First-principles data

The band of the C-H stretch of CH2 bonded to C and N (the higher in wavenumber of 2 such; one mode per cell) at the reacting site after the step Ge-H* + Hf(NEtMe)4 → Ge-Hf(NEtMe)3* + HNEtMe on Ge(100)-(2×1):H with one H bonded to each Ge of every dimer (cell area 1.3 nm²) was studied in DFT-PBEsol (remark: the product may have lower forms), where its harmonic vibrational wavenumber ν̃ equals 2969 1/cm.